DFT results

When CdS3Se2Zn4 (space group No. 119) is calculated with HSE06, the calculated smallest direct gap is 2.449 eV.
When the Au3Ti2(100) surface (space group No. 129) (11.8 Å thick film) is calculated with PBEsol, the density of states within about 0.2 eV of the Fermi level is 0.808 states/eV per atom, the spin polarisation near the Fermi level is 18.99 % and the largest spin moment on one atom is 1.018 μB.
When the (100) surface of ZrTiSi (space group P4/nmm) (9.4 Å film) is calculated with LDA, the work function is 4.0 eV.
When a neutral Sr-on-Ba antisite in Ba6Sr2Pd (space group Fm-3m) (36-atom cell, from the pure elements) is calculated with r²SCAN, the defect formation energy is 0.0 eV.
We ran HSE06 on MgSn2Te4Zn (space group No. 42) and found that its calculated band gap is 0.8 eV.
We ran r²SCAN on the CoPS(100) surface (space group No. 29) (8.0 Å thick film) and found that its surface energy is 1.3 J/m².
When BaMnFeP2 (space group I-4m2) is calculated with PBEsol+DMFT, the largest lasting moment of a d shell in the paramagnet is 0.946 μB and the largest instantaneous moment of a d shell is 2.133 μB.
When Cl substituting for F (site 1 of 2) in AgTaF6 (space group P42/mcm) (1 in 24) is calculated with HSE06, the calculated widest gap near the Fermi level is 4.753 eV and the calculated gap between filled and empty levels is 4.753 eV.
When a neutral Fe vacancy in Sr3Fe2O4Cl2 (space group I4/mmm) (33-atom cell) is calculated with LDA, the density of states within about 0.4 eV of the Fermi level is 0.387 states/eV per atom, the spin polarisation near the Fermi level is -75.86 %, the net spin moment of the cell is 15.97 μB and the largest spin moment on one atom is 3.132 μB.
When Br5Cs2LiNa2 (space group No. 12) is calculated with WC (remark: doubtful: it includes the strain energy of another functional's geometry), the energy of formation is -2.0 eV per atom.
We ran PBEsol+DMFT on the FeMoNiRh(100) surface (space group No. 119) (3.6 Å thick film) and found that its largest lasting moment of a d shell in the paramagnet is 1.898 μB and its largest instantaneous moment of a d shell is 2.442 μB.
When TaTi3V6W2 (space group No. 160) is calculated with PET-OMAD-S (machine-learned potential), the volume is 15 Å³ per atom.
We ran HSE06 on Cl4Pa (space group No. 141) and found that its largest spin moment on one atom is 0.909 μB.
When a neutral lutetium interstitial in Ca3Lu4O9 (space group No. 146) (supercell size: 32 atoms, reference: pure elements) is calculated with SevenNet-l3i5 (machine-learned potential), the defect formation energy is 2.5 eV.
When a neutral vacancy on the calcium sublattice (11-fold site) in Bi8Ca4Ni3 (space group No. 115) (30 atoms/cell) is calculated with LDA, the density of states within about 0.4 eV of the Fermi level is 0.652 states/eV per atom.
When MgPb3Sn2Te6 (space group P-1) is calculated with r²SCAN, the lattice constant a is 4.515 Å, the lattice constant b is 9.063 Å and the lattice constant c is 10.11 Å.